First-principles data

MnFeRuGe (F-43m) was studied in r²SCAN, where its reflectance (450 nm) equals 53 %, its reflectance (550 nm) equals 49 %, its reflectance (633 nm) equals 50 % and its reflectance (650 nm) equals 51 %. titanite-type CaGe2O5 (C2/c) was studied in r2SCAN shifted to the HSE06 gap, where its onset of direct absorption at 1 per μm equals 5.06 eV, its theoretical onset above band gap equals 0.43 eV, its onset of direct absorption at 10 per μm equals 5.97 eV, its direct absorption at 589 nm equals 0.00 per μm and its efficiency of an ideal solar cell 0.5 μm thick by direct absorption equals 0.0 %. YPd12Sn3 (P4/mmm) was studied in r²SCAN, where its plasma frequency equals 2.36 eV, its rms Fermi velocity equals 5.17 ×10⁵ m/s, its resistivity times mean free path equals 47.9 ×10⁻¹⁶ Ω m², its lowest plasma frequency equals 1.80 eV, its highest plasma frequency equals 2.59 eV and its resistivity times mean free path along best axis equals 40.0 ×10⁻¹⁶ Ω m². Within r2SCAN shifted to the HSE06 gap, CaYAgS3 (Cmcm) is found to have a refractive index at 589 nm (along a) of 2.63, a refractive index at 589 nm (along b) of 2.60 and a refractive index at 589 nm (along c) of 2.58. Within r²SCAN, Sr3TiO5 (I4/mcm) is found to have a mean Bader basin volume (Sr) of 16.7 Å³, a mean Bader basin volume (Ti) of 8.0 Å³ and a mean Bader basin volume (O) of 15.6 Å³. Within r²SCAN, BaRu2Ge2 (I4/mmm) is found to have a nearest neighbours (Ru–Ge) of 2.42 Å and a nearest neighbours (Ba–Ru) of 3.54 Å. BaCa5Au6 (P2/m) was studied in r²SCAN, where its plasma frequency equals 4.92 eV, its rms Fermi velocity equals 6.13 ×10⁵ m/s, its resistivity times mean free path equals 13.3 ×10⁻¹⁶ Ω m², its lowest plasma frequency equals 4.83 eV, its highest plasma frequency equals 4.99 eV and its resistivity times mean free path along best axis equals 13.1 ×10⁻¹⁶ Ω m². Within HSE06, NaNpBr5 (C2/c) is found to have a theoretical band gap of 2.77 eV.